DFT results

Within EAM (force field), D03 Fe$_{3}$Ni (at 12 GPa) is found to have a volume per atom of 10.9 Å³ per atom.